First-principles data

With the equilibrium of free and self-trapped holes, we obtain for the magnesium zinc oxide Mg3ZnO4 (Pm-3m, No. 221) (density: 18, kelvin: 300, masses: electron 0.3 hole 6.54) an EF − EV at room temperature of 0.24 eV and a fraction of dopant charge compensated by intrinsic defects of 77 %.